DFT results

When ScTiN₂ (Pmmn) (uniaxial strain ∥ [010]: -1%) is calculated with GGA-PBE, the longest Sc–neighbour distance in the first coordination sphere is 2.254 Å and the average transverse strain is 0.192 %.
When La₃Sc₂N₅ (C2/m) (biaxial ε_∥ = +1%, (001) plane) is calculated with GGA-PBEsol, the longest Sc–neighbour distance in the first coordination sphere is 2.629 Å and the out-of-plane strain ε_⊥ for the (001) orientation is -0.662 %.